First-principles data

Compound  Symmetry  System  Method  Remark  Result
baddeleyite-type hafnium oxide  -  H interstitial defect complexed with a Ta-for-Hf substitution, net spin 1 μB at charge +1 and 0 μB at charge 0, in a metastable form at charge +1  DFT (r2SCAN)  one charge is never the lowest (negative U)  mass-weighted displacement ΔQ between the charge states (+1/0) 4.90 amu^½ Å; largest displacement of an atom between the charge states (+1/0) 0.96 Å
hydroxylated α-cristobalite SiO2(101) (single silanols, 4.9 OH/nm²)  -  Si atom (in C6H18BiClSbSi2; bonded to 3 C and Sb; one of 2 alike) of the adsorbed product of the step O-BiCl2* + Sb(SiMe3)3 → O-BiCl(Sb(SiMe3)2)* + SiMe3Cl (earlier: BiCl3 binds at O-H and loses Cl as HCl), coverage 0.61 per nm²  PBEsol ΔSCF on r2SCAN+rVV10 geometries  not checked against measurements; the product may have lower forms; less sure, as electrons probably drifted into a level that the hole pulls down  core-level Si 2p3/2 binding-energy shift (relative to Si bonded to 3 C and Sb in gaseous Sb(SiMe3)3) 0.05 eV
β-Si3N4  P63/m  Ir on Si's site, charge 0, spin 1/2, about Cs symmetry, nucleus: Ir with 5 N at 1.86 to 2.49 Å, part of the defect and with the most spin  hybrid DFT (HSE06)  -  net spin on the atom (in its Voronoi cell) 0.571 electrons; net s spin on the atom (in its PAW sphere) 0.034 electrons; net p spin on the atom (in its PAW sphere) 0.021 electrons; net d spin on the atom (in its PAW sphere) 0.490 electrons; net f spin on the atom (in its PAW sphere) 0.001 electrons
amorphous phase of In-Ga-Zn-O with 1:1:2 cation stoichiometry  -  O atom (of those within 4 Å) whose 1s level changes most at an O vacancy holding one H (charge +1)  LAK on r2SCAN geometries  such values missed their lab check; a learned potential made the glass; some sites include a lasting rearrangement of the glass  size of the quadrupole coupling C_Q of ¹⁷O (mean over 24 sites) 3.43 MHz; size of the quadrupole coupling C_Q of ¹⁷O (lowest of 24 sites) 1.67 MHz; size of the quadrupole coupling C_Q of ¹⁷O (highest of 24 sites) 5.61 MHz; scatter (1σ) of the size of the quadrupole coupling C_Q of ¹⁷O (over 24 sites) 1.23 MHz; size of the quadrupole coupling C_Q of ¹⁷O (mean over the 3 sites where it's bonded to 1 Ga and 2 Zn) 4.31 MHz; size of the quadrupole coupling C_Q of ¹⁷O (mean over the 3 sites where it's bonded to 1 Ga and 3 Zn) 2.94 MHz